polar orthorhombic (Pca21) HfO2 with Sc on 6.25% of the cation sites and compensating vacancies on 1.56% of the O sites (clamped to the polar phase's (001) plane at +3% biaxial strain, in its own lowest orientation, one quasi-random Hf30Sc2O63 cell) was studied in r2SCAN+rVV10, where its CN_eff(Sc) equals 5.9, its average length of bonds to Sc equals 2.146 Å, its CN_eff(Hf) equals 6.5, its average length of bonds to Hf equals 2.137 Å, its CN_eff(O) equals 3.3 and its average length of bonds to O equals 2.138 Å.

wurtzite AlN alloyed with Mg and Ti at 16.7% and 16.7% of the cation sites, respectively ((0001) film at 0% biaxial strain, one quasi-random Al32Mg8Ti8N48 cell, uniform polarization reversal through the layered hexagonal structure) was studied in DFT (LDA) (remark: the same calculation in r2SCAN+rVV10 missed its lab check; real films switch at far lower fields), where its ideal coercive field from the steepest point of the switching energy profile, forward equals 21.8 MV/cm and its intrinsic coercive field from max. dE/dP along the path, backward switching equals 21.3 MV/cm.

Ta_Ga in β-Ga2O3 (No. 12) (charge +1, spin 1/2, on the Ga site with 6 O at a mean 2.00 Å, about Cs symmetry, nucleus: Ga with 6 O at 1.91 to 2.08 Å, 3.14 Å from the atom with the most spin, mean of 2 alike) was studied in DFT-HSE06 (remark: sensitive to the k-mesh), where its C_Q(⁶⁹Ga) equals 7.58 MHz, its EFG asymmetry parameter η equals 0.82, its Voronoi spin population of the atom equals 0.018 electrons, its l = 0 projected spin population in the atom's PAW sphere equals 0.016 electrons, its site-projected net spin of p character (PAW sphere) equals 0.005 electrons and its d-orbital spin population in the atom's PAW sphere equals 0.001 electrons.

gaseous Rh(allyl)(CO)2 (name: (allyl)dicarbonylrhodium) was studied in binary-encounter-Bethe (BEB) theory on G0W0 levels//ωB97X-D3(BJ) (remark: not checked against measurements), where its σ_ion (total, electron impact, 50 eV) equals 19.4 Å², its σ_ion (total, electron impact, 70 eV) equals 20.8 Å², its σ_ion (total, electron impact, 100 eV) equals 20.5 Å², its σ_ion (total, electron impact, 200 eV) equals 16.8 Å², its σ_ion (total, electron impact, 500 eV) equals 10.1 Å² and its σ_ion (total, electron impact, 1000 eV) equals 6.22 Å².

interstitial C at the coincidence interface of C54 TiSi2(001) with two sheets of graphene (one solute atom per 0.59 nm², matched at 1:4 surface cells, rotated by 0.1°, graphene strained by -2.8% and -3.4%, with a the shortest axis and c the longest) was studied in r2SCAN+rVV10 (remark: the same calculation in r2SCAN missed its lab check; an idealized interface, with no sites tried inside the graphene; may depend strongly on the coverage; may not be fully relaxed; the fracture surfaces are metastable), where its Rice-Wang change in cleavage work per impurity atom (negative when embrittling), impurity left on the TiSi2 side of the cleaved interface equals -0.81 eV and its change in work of separation per unit area, solute on the TiSi2 fracture surface equals -0.22 J/m^2.

Within r2SCAN on HSE06 geometries, the Ba_Hf-Sn_Hf complex in monoclinic HfO2 (charge -1, spin 1/2, about C1 symmetry, nucleus: Ba with 8 O at 2.38 to 3.21 Å, part of the defect, 4.43 Å from the atom with the most spin) (remark: the isotropic part lacks core polarization) is found to have an isotropic ¹³⁷Ba hyperfine coupling a of 88.4 MHz and an anisotropic ¹³⁷Ba hyperfine parameter b (A∥ = a + 2b) of 26.3 MHz.

diffusion of the interstitial B along the Σ5 (310)[001] symmetric tilt grain boundary in CsCl-type RuAl was studied in DFT-PBEsol (remark: not checked against measurements), where its migration barrier along [001] equals 0.32 eV, its migration barrier along [1-30] equals 2.45 eV, its migration barrier along the easiest direction, referenced to bulk equals -1.04 eV and its migration barrier in the easiest direction minus the bulk's, plus the segregation energy equals -2.45 eV.

The band of the C-H stretch of CH3 bonded to In and Mo (the lower in wavenumber of 2 such; one mode per cell) at the reacting site after the step InMe3 → InMe2* + Me* on bare Mo(110) (1.1 nm² cell) was studied in rev-vdW-DF2 (remark: not checked against measurements; the product may have lower forms), where its integrated IR absorption intensity per cell, polarised along the surface normal equals 2.9 km/mol.

Within DFT (LDA), wurtzite-phase AlN in which 25% of the cations are replaced by magnesium and 25% by hafnium, with the substituents filling neighboring basal cation layers one by one (stress-free, Al24Mg12Hf12N48 cell, single domain) (remark: not checked against measurements) is found to have a piezoelectric modulus e33 of 1.62 C/m2, a piezoelectric modulus e31 of -0.52 C/m2, a piezoelectric modulus e15 of -0.43 C/m2 and an effective e31 of a clamped film of -1.39 C/m2.

The etch step (*Si)(*SiH)2SiF + HF(g) + H2O(g) → (*Si)(*SiH)SiF2 + *SiH2 + H2O(g) (HF breaking the Si-Si chain bond, with H2O as the proton's relay) on Si(110), with one H on each top Si atom (1.25 nm² cell) was studied in HSE06-D3(BJ)//r2SCAN+rVV10 (remark: r2SCAN+rVV10 missed its lab check on barriers; a lower path may exist), where its energy barrier from the adsorbed reactants to the transition state equals 2.07 eV, its saddle-point energy relative to the separated-reactant asymptote equals 1.30 eV and its reverse activation energy relative to the adsorbed products equals 1.73 eV.

Within DFT-r2SCAN, a Ga atom (bonded to 5 O; to 6 O without the defect; 2.43 Å from the defect) at an O vacancy (charge +2; the missing O was bonded to 3 Ga; nearest metals Ga at 2.4 Å, Ga at 2.7 Å, Ga at 2.9 Å, Ga at 3.3 Å and Ga at 3.5 Å) in amorphous multicomponent oxide with In, Ga and Zn cations in a mole ratio of 1:4:1 (remark: not checked against measurements; a learned potential made the glass; without the cell's charged background, about 0.2 eV higher per unit of positive charge; with the core hole its sign may differ) is found to have a Ga 1s BE shift (initial state only) vs. mean Ga BE of the defect-free film of 0.09 eV and an initial-state Ga 1s core-level binding energy shift relative to the same atom in the defect-free structure of 0.10 eV.

Within G0W0@ωB97X-D3(BJ)//ωB97X-D3(BJ), gaseous Si(O)Me2 (name: dimethyloxosilicon) is found to have an electron binding energy of occupied level 1, numbered downward from the highest with degenerate levels taken together of 10.1 eV, an electron binding energy of occupied level 2, numbered downward from the highest with degenerate levels taken together of 10.9 eV, an electron binding energy of occupied level 3, numbered downward from the highest with degenerate levels taken together of 11.9 eV, an electron binding energy of occupied level 4, numbered downward from the highest with degenerate levels taken together of 12.6 eV, an electron binding energy of occupied level 5, numbered downward from the highest with degenerate levels taken together of 14.9 eV and an electron binding energy of occupied level 6, numbered downward from the highest with degenerate levels taken together of 15.3 eV.

Within DFT-r2SCAN, a single Y atom inserted into the a-Si:H network at 10 at.% H (charge +2, mean over cells' lowest sites) (remark: this method missed its lab check; a learned potential made the glass; charge or spin leaves the guest in some cells) is found to have a minimum interatomic distance to Y of 2.62 Å.

Within DFT-PBEsol, layered hexagonal (held flat) AlN with In on 8.33% of the cation sites and Gd on 8.33% of the cation sites (stress-free, one quasi-random Al40In4Gd4N48 cell) (remark: not checked against measurements) is found to have a ΔE vs. wurtzite (B4) of 238.4 meV per formula unit.

The band of the skeletal bend at C bonded to O and Ru (mixed with the skeletal bend at Ru bonded to six C and O; the higher in wavenumber of 2 such; one mode per cell) at the reacting site after the step Ru(chd)(CO)3 → Ru(chd)(CO)2* + CO (chd = 1,3-cyclohexadiene) on hydroxylated α-Al2O3(0001), with 15.3 bridging OH per nm² (1.4 nm² cell) was studied in rev-vdW-DF2 (remark: such values missed their lab check in r2SCAN+rVV10; the product may have lower forms; less sure, as it couples to atoms that were held), where its wave number (harmonic) equals 543 1/cm.

a regular O atom near the interface of nitrided SiO2 on the polar faces of 4H-SiC (1.5 Å into the amorphous SiO2 from interface 2, the C face, (000-1), of 4H-SiC against nitrided SiO2, total charge +1, reaction: H in a bond of the channel → H on the interface's O) was studied in HSE06 + transition-state theory with a kT/h prefactor (remark: one path at one site in one model; not checked against measurements), where its log10 of the ZPE-corrected forward rate constant in s⁻¹ at 125 °C equals 8.0, its log10 of the ZPE-corrected forward rate constant in s⁻¹ at 400 °C equals 10.2, its log10 k_r (s⁻¹, ZPE-corrected, T = 125 °C) equals -6.1 and its log10 k_r (s⁻¹, ZPE-corrected, T = 400 °C) equals 1.9.

Within rev-vdW-DF2, the band of the antisymmetric B-Cl stretch of Cl bonded to B (mixed with the skeletal bend at B bonded to two Cl and O; one mode per cell) at the reacting site after the step O-SiMe3* + BCl3 → O-BCl2* + SiMe3Cl (earlier: SiMe3(NMe2) binds at O-H and loses NMe2 as HNMe2) on (101) surface of α-cristobalite SiO2 with 4.9 Q³ silanols/nm² (1.6 nm² cell) (remark: such values missed their lab check in r2SCAN+rVV10; the product may have lower forms) is found to have a wave number (harmonic) of 881 1/cm.

Within r2SCAN+rVV10, an unsupported (101) slab of rutile GeO2 (space group P42/mnm) containing 6 cation layers (2×1 cell, with 6 H2O taken up on each face per 46 Å² cell) (remark: not checked against measurements; some molecules are loosely bound and turn easily; sensitive to the arrangement of H) is found to have an absolute value of the vacuum-level discontinuity across the film of 0.00 eV and an ionisation potential shift relative to the clean slab (measured from the bulk valence band maximum, averaged over the two faces) of -1.47 eV.

Within RPBE, GB diffusion of Sn in the Σ5 (310)[001] symmetric tilt GB of fcc Rh (remark: the same calculation in r2SCAN missed its lab check; may depend on the cell's width) is found to have a Q ∥ [1-30] (incl. any defect formation) of 1.75 eV, an activation energy difference relative to bulk diffusion, along the easiest direction of -1.41 eV and a ΔQ + E_seg for the direction of lowest activation energy, with ΔQ = Q_gb − Q_bulk of -1.94 eV.

Within r2SCAN+rVV10, Ba-doped antipolar orthorhombic Pbca Hf0.25Zr0.75O2 with 3.12% Ba on the cation sites and 1.56% charge-compensating O vacancies on the O sites (stress-free, one quasi-random Zr24Hf7BaO63 cell) is found to have an average Bader charge of Ba of 1.53 e, an average Bader charge of Zr of 2.68 e, an average Bader charge of Hf of 2.73 e and an average Bader charge of O of -1.35 e.

GaAs (F-43m) with Hf on 1.56% of the Ga sites (3.4×10²⁰ cm⁻³) (periodic array of neutral dopants, at the undoped r2SCAN lattice, no spin-orbit coupling) was studied in TASK on r2SCAN geometries (remark: not checked against measurements), where its conduction band velocity normalized to the undoped band's at the level one electron per dopant would reach (corrected for the dopant array's band folding) equals 0.95, its spectral weight of the unfolded conduction band at the level corresponding to one electron per dopant equals 94 %, its proportion of conduction-band wavefunction weight on Hf sites at E_F assuming one electron per dopant equals 3.0 % and its site-projected conduction-band weight (replaced atom, before doping, at the level reached with one electron per dopant) equals 1.0 %.

Within HISS, interstitial H near the interface of Al2SiO5 on GaN(0001) (2.5 Å into the amorphous Al2SiO5 from interface 1, the Ga face, (0001), of GaN against Al2SiO5, bonded to 1 O at charge +1, bonded to 1 Al + 1 Si at charge -1) (remark: one site in one model; shallow levels aren't counted; includes a wider rearrangement of the stack) is found to have a stable charge state at the VBM of GaN of 1 e and a stable charge state for the Fermi level at the GaN conduction band minimum of -1 e.

Within binary-encounter-Bethe (BEB) theory on G0W0 levels//ωB97X-D3(BJ), gaseous B(SiH3)3 (name: tris(silyl)borane) (remark: not checked against measurements) is found to have a σ_ion (total, electron impact, 12 eV) of 0.578 Å², a σ_ion (total, electron impact, 15 eV) of 3.03 Å², a σ_ion (total, electron impact, 20 eV) of 7.47 Å², a σ_ion (total, electron impact, 30 eV) of 13.1 Å², a σ_ion (total, electron impact, 50 eV) of 16.3 Å² and a σ_ion (total, electron impact, 70 eV) of 16.2 Å².

Within rev-vdW-DF2//r2SCAN+rVV10, the reaction O-Ta(NMe2)4* + H2O → O-Ta(NMe2)3(OH)* + HNMe2 (co-reactant's ligand exchange; following O-H* + Ta(NMe2)5 → O-Ta(NMe2)4* + HNMe2; the grafted Ta is bonded to one O and one OH of the surface) on OH-covered a-Ta2O5 with 4.7 OH nm⁻² (1.27 nm² cell) (remark: r2SCAN+rVV10 missed its lab check on barriers; a barrierless path may exist; one patch of a glass that a learned potential made; the path ends above the lowest product, and the step's own rise may be far lower) is found to have an overall energy barrier including desorption (largest rise from any state to a later one) of 0.81 eV.